First-principles data

compound; symmetry; case; theory; surface energy per unit area [J m-2]
(10-12) Ba3ZrTi2O9 surface; P63/mmc, No. 194; -; r2SCAN meta-GGA; 1.33
(100) Ni2C6P2O9 surface; P-43m, No. 215; spin polarisation off; r²SCAN+rVV10; 0.07
(103) HgBeSe2 surface; I-42d, No. 122; -; r2SCAN meta-GGA; 0.44
(101) RuCu2Zn5 surface; I4/mmm, No. 139; -; r2SCAN meta-GGA; 1.35
(0001) Pb2CdBr6 surface; P-31m, No. 162; -; r²SCAN+rVV10; 0.09
(116) CdSn2As2 surface; I41/amd, No. 141; -; r²SCAN+rVV10; 0.53
(111) Co10AlB3 surface; Fm-3m, No. 225; -; r2SCAN meta-GGA; 2.36
(20-21) Er3GeN2 surface; P63/mmc, No. 194; -; r2SCAN meta-GGA; 1.38
(310) Ni5B2 surface; C2/c, No. 15; spin polarisation off; RPBE; 2.04
(011) Ga2VO4 surface; Imma, No. 74; -; r2SCAN meta-GGA; 0.82
(001) Y2TiN surface; Immm, No. 71; -; r2SCAN meta-GGA; 0.88
(012) K2TeS3 surface; P21/c, No. 14; -; r2SCAN meta-GGA; 0.18
HfPtZn; Cmcm; (130) surface; r2SCAN meta-GGA; 1.69
(021) ScGeTe4 surface; Cmc21, No. 36; -; r²SCAN+rVV10; 0.24
(11-22) Cu2HfGa surface; P63/mmc, No. 194; -; r2SCAN meta-GGA; 2.03
Nb2In; I4/mmm; (105) surface; r2SCAN meta-GGA; 1.89